Formula  Case  Method  Remark  Result
β-trisilicon tetranitride  interstitial C atom (C_i), charge state +3, total spin 1/2, point group approx. Cs  HSE06 hybrid DFT  -  net spin on all the C atoms 0.54 electrons; net spin on all the N atoms 0.34 electrons; net spin on all the Si atoms 0.11 electrons
free pair of neutral calcium and iodine atoms  lowest-energy state found, with respect to the isolated atoms  scalar-relativistic MP2  not checked against measurements  interaction energy (2 Å apart) 3.149 eV; interaction energy (2.2 Å apart) -0.417 eV; interaction energy (2.4 Å apart) -2.196 eV
hydroxylated α-cristobalite SiO2(101) (single silanols, 4.9 OH/nm²)  reaction O-H* + NbF5 → O-NbF4* + HF (first ligand exchange), in-plane supercell area of 1.63 nm²  HSE06-D3(BJ)//r2SCAN+rVV10 with a CCSD(T) cluster correction  r2SCAN+rVV10 missed its lab check on barriers  activation barrier (from the adsorbed state) 0.70 eV; transition-state energy (relative to the separated reactants) -0.61 eV; reverse barrier (from the adsorbed products) 0.56 eV; overall barrier (largest rise from any state to a later one, desorption included) 1.04 eV
Ca-substituted polar orthorhombic HfO2 with Ca on 3.12% of cation sites and 1.56% of the O sites vacant to compensate it  biaxially strained (+1%) (111) film, single Hf31CaO63 SQS, coherent polarization reversal by exchange of the polar and nonpolar spacer layers  r2SCAN+rVV10  not checked against measurements; another path to the same state is lower  switching barrier 83.9 meV per formula unit
gas-phase reaction cyclo[C(CHCH3)CHCHCHCH] → cyclo[C(CHCH2)CHCHCHCH] + H  -  CCSD(T)//PBE0-D3(BJ)  -  reaction enthalpy at 298 K 336.2 kJ/mol
clean Ru(0001)  (1-ethyl-1,4-cyclohexadiene)(ethylbenzene)ruthenium adsorbed on a full inhibitor layer of pyridine (bound by pyridine → pyridine*; 2.5 per nm²), A = 1.57 nm² per cell  r2SCAN+rVV10  -  shortest distance from the molecule's H to an inhibitor's N 2.45 Å; height of the precursor's Ru above the undisturbed layer's top heavy atom 3.8 Å; net Bader charge of the adsorbed molecule 0.00 e
adsorbate-free Si0.5Ge0.5(001)-(2×1)  reaction SiH4(g) → SiH3* + H* (dissociative adsorption) at the two atoms of one dimer (bare Si and bare Si), A = 2.46 nm² per surface cell  r2SCAN+rVV10  one random arrangement of the alloy  length of the new Si-Si bond in the product 2.33 Å; length of the new H-Si bond in the product 1.49 Å
gaseous MoO2Cl(NMe2)⁺  doublet, cation of: chloro(dimethylamido)dioxomolybdenum  ωB97X-D3(BJ)  -  Mo-O distance (center to ligand) 1.650 Å; Mo-Cl distance 2.214 Å; Mo-N distance 2.089 Å; Cl-Mo-N angle 110 degrees; smallest Cl-Mo-O angle 113 degrees; largest Cl-Mo-O angle 114 degrees
α-PbO2-type polymorph of TiO2 with 1 Y-for-Ti and 1 Cl-for-O substitutions in 8 f.u.  minimum-energy configuration among those examined, symmetry P1, at zero applied stress  HSE06 on r2SCAN+rVV10 geometries  not checked against measurements; the α-PbO2-type cell is partly reconstructed; functionals give different forms of the α-PbO2-type cell; the α-PbO2-type cell's phonons weren't tested  theoretical band gap 4.14 eV
Sn-doped β-Ga2O3 (C2/m, 2.5% of Ga sites substituted, 9.5×10²⁰ cm⁻³)  uncharged dopants in a regular array, each next to 6 oxygen atoms, r2SCAN lattice as before doping, SOC ignored  TASK on r2SCAN geometries  not checked against measurements  Fermi level above the conduction band edge (undoped host with as many electrons in jellium) 0.976 eV
Mo2N (fcc metal with ordered N in half of its octahedral holes)(001) / fcc Cu(111) junction  listed bottom to top, common cell with 3:10 surface unit cells, peak strain 1.5%, successive crystals' close-packed directions rotated 14°  LAK + Landauer transport  the same calculation in r2SCAN missed its lab check on sharp joins of pure metals; an idealized interface; may not be converged  specific resistance 2.62 fΩ m²; mean electron reflection probability (incident from the lower Mo2N) 66.6 %; mean electron reflection probability (incident from the upper Cu) 75.7 %; Landauer conductance per area 0.2722 ×10¹⁵ S/m²
free-standing HfO2 slab (parent phase: polar orthorhombic Pca21, orientation: (001), cation layers: 8)  polar c axis, in-plane lattice parameters relaxed, as-cut surface areas, clean surfaces, faces labeled by the as-cut polarization  one-shot HSE06 on r2SCAN+rVV10 orbitals and geometries  not checked against measurements; the film left that phase as it relaxed, and what it became depends on the search; the k-mesh can miss a band edge  ionisation energy (polarization's positive face) 8.51 eV; ionisation energy (polarization's negative face) 8.51 eV; electron affinity (polarization's positive face) 2.82 eV; electron affinity (polarization's negative face) 2.82 eV; theoretical band gap (counting any surface states) 5.69 eV
bilayer of a-HfO2 on top of a-InGaZnO4  O atom (bonded to 3 Hf at 1.99 to 2.04 Å; 5.8 Å into the amorphous HfO2 from the interface) in a stack  HSE06 ΔSCF  atoms' shifts narrowly missed their lab check; one small model of the interface; the band offset between the layers probably has the wrong sign  core-level O 1s binding-energy shift (relative to the mean line inside the amorphous InGaZnO4) -0.57 eV
Cl loss from adsorbed MoONCl2 to give MoONCl* and Cl* on β-Mo2N(001) with Mo/N termination  -  harmonic transition-state theory on rev-vdW-DF2  this method missed its lab check on barriers  log10 of the forward rate constant in s⁻¹ (200 °C) 11.3; log10 of the forward rate constant in s⁻¹ (300 °C) 11.5; log10 of the forward rate constant in s⁻¹ (400 °C) 11.7; log10 of the backward rate constant in s⁻¹ (300 °C, per site at unit coverages) 10.4
near-interface dangling-bond defect on a Si atom bonded to three other Si atoms, in Hf0.5Zr0.5O2/SiO2 on (001) silicon  0.7 Å inside the Si from interface 4, where its bottom (001) surface meets SiO2  HSE06 hybrid DFT  one site in one model; this method missed its lab check  isotropic Si-29 hyperfine coupling of the atom with the most spin (charge state 0) -261.3 MHz
clean Mo(110)  reaction AlEt3 → C6H14Al* + H* (by C-H scission; AlEt3 = triethylaluminium) at a full inhibitor layer of butanethiol (bound by BuSH → C4H9S* + ½ H2; 5.9 per nm²), 1.54 nm² supercell, gas pressure 10 Pa  transition-state theory on rev-vdW-DF2//r2SCAN+rVV10  not checked against measurements; a structure isn't fully relaxed; from a constrained structure, not a true saddle; the inhibitors move aside, over an unknown barrier; with estimated vibrations  Arrhenius activation energy of the reaction from the adsorbed state (250 °C) 3.07 eV; log10 of the rate constant of the reaction from the adsorbed state in s⁻¹ (250 °C) -18.9; log10 of the reaction probability per collision (250 °C) -32.8